First-principles data

Task: estimate the ωB97M-V without VV10//ωB97X-D3(BJ) result for gaseous Y(OAc)3 (name: tris(acetato)yttrium) (remark: not checked against measurements).
Answer: mean static electronic polarizability 17.6 Å³

Task: estimate the ωB97M-V without VV10//ωB97X-D3(BJ) result for gaseous La(NH2)(OiPr)2 (name: amidodiisopropoxolanthanum) (remark: not checked against measurements).
Answer: mean static electronic polarizability 21.1 Å³

Task: estimate the ωB97M-V without VV10//ωB97X-D3(BJ) result for gaseous Pd(OH)(Me-amd) (name: (N,N'-dimethylacetamidinato)(hydroxo)palladium) (remark: not checked against measurements).
Answer: mean static electronic polarizability 15.9 Å³

Q: What does ωB97M-V without VV10//ωB97X-D3(BJ) give for gaseous Cu(OH)(iPr-amd) (name: (N,N'-diisopropylacetamidinato)(hydroxo)copper) (remark: not checked against measurements)?
A: The mean static electronic polarizability is 22.2 Å³.

Q: What does ωB97M-V without VV10//ωB97X-D3(BJ) give for gaseous CrO2Et2 (name: diethyldioxochromium) (remark: not checked against measurements)?
A: The mean static electronic polarizability is 14.4 Å³.

Task: estimate the ωB97M-V without VV10//ωB97X-D3(BJ) result for gaseous TiPh(OMe)3 (name: trimethoxo(phenyl)titanium) (remark: not checked against measurements).
Answer: mean static electronic polarizability 24.6 Å³

Task: estimate the ωB97M-V without VV10//ωB97X-D3(BJ) result for gaseous Co(CO)(NO)(NMe3) (name: carbonyl(nitrosyl)(trimethylamine)cobalt) (remark: not checked against measurements; spin-contaminated).
Answer: mean static electronic polarizability 16.2 Å³

Q: What does ωB97M-V without VV10//ωB97X-D3(BJ) give for gaseous LaPhCl2 (name: dichloro(phenyl)lanthanum) (remark: not checked against measurements)?
A: The mean static electronic polarizability is 21.7 Å³.